DFT results

monoclinic O₂Zr, (N_{O} + Nb_{Zr}) complex, charge -1, spin 1/2, on the O site with 4 Zr at a mean 2.21 Å, about C1 symmetry, nucleus: Zr with 6 O at 2.07 to 2.31 Å and 1 N at 2.19 Å, 3.34 Å from the atom with the most spin
functional: DFT-HSE06
remark: hardly checked against measurements for such a metal; the isotropic part lacks core polarization
Zr-91 spin-dipolar hyperfine constant A_dip (A∥ = A_iso + 2A_dip): -0.96 MHz